First-principles data

| Compound | Space group | Case | Method | Remark | Result |
|---|---|---|---|---|---|
| bixbyite Dy₂O₃ | - | N_O defect | r²SCAN with HSE06 band edges | a further charge may be stable; this method missed its lab check | highest stable charge 4 e |
| MgAl2O4 spinel | Fd-3m | interstitial Mn | r²SCAN with HSE06 band edges | a lower state may be missing | highest stable charge 4 e; lowest stable charge 0.00 e |
| GaAl3P4 | P-43m | B on P's site, an ordered alloy | r²SCAN with HSE06 band edges | a charge may not be stable | highest stable charge 1 e |
| ordered In0.75Al0.25As | P-43m, cubic | bromine substituting for arsenic, an ordered alloy | HSE06 | - | highest stable charge 2 e; lowest stable charge 0.00 e |
| cubic La₂O₃ | Ia-3, #206 | Ta_La defect, Wyckoff position 24d, coordinated by 6 O at an average distance of 2.45 Å | r²SCAN with HSE06 band edges | a lower state may be missing; a further charge may be stable | highest stable charge 2 e |
| Al₂SbAs | P-4m2, #115 | Oᵢ defect, chemically ordered alloy | HSE06 | a lower state may be missing; this method missed its lab check | highest stable charge 1 e; lowest stable charge -2 e |
| rhombohedral YOF | - | Fe_Y defect | DD-RSH-CAM | the carriers may be the host's own; a charge may not be stable; a further charge may be stable; this method missed its lab check | highest stable charge 3 e; lowest stable charge -3 e |
| HfZrO₄ | P-1, #2 | Mnᵢ defect, chemically ordered alloy | DD-RSH-CAM | a lower state may be missing; a charge may not be stable; this method missed its lab check | highest stable charge 4 e |
| Al₇BN₈ | Cm, #8 | Feᵢ defect, chemically ordered alloy | HSE06 | a lower state may be missing; this method missed its lab check | highest stable charge 3 e |
| Ge₄SeS₃ | P-1, #2 | Au_Ge defect, ordered alloy, 2i site coordinated by 2 S and 1 Se, mean distance 2.48 Å | DD-RSH-CAM | a charge may not be stable; this method missed its lab check | highest stable charge 1 e |
| wurtzite BeO | - | K_Be defect | DD-RSH-CAM | a lower state may be missing; a further charge may be stable; this method missed its lab check | highest stable charge 2 e; lowest stable charge -1 e |
| Ta₃N₅ | Cmcm, #63 | Ptᵢ defect | HSE06 | a lower state may be missing; a further charge may be stable; a charge may not be stable; this method missed its lab check | highest stable charge 4 e |
| YAG (Y₃Al₅O₁₂) | - | Nb_Al defect, lattice site of multiplicity 16 and Wyckoff letter a, bonded to 6 O, bond lengths averaging 1.92 Å | r²SCAN with HSE06 band edges | - | highest stable charge 2 e |
| InAlP₂ | P-4m2, #115 | Bi_In defect | r²SCAN with HSE06 band edges | a further charge may be stable | highest stable charge 2 e; lowest stable charge 0.00 e |
| Mg₃CdTe₄ | P-43m, #215 | Moᵢ defect, chemically ordered alloy | DD-RSH-CAM | a lower state may be missing; a further charge may be stable; this method missed its lab check | highest stable charge 3 e |
| rhombohedral Sb₂Te₃ | - | Ca_Sb defect | r²SCAN+rVV10 with HSE06 band edges | this method missed its lab check | highest stable charge 0.00 e; lowest stable charge -1 e |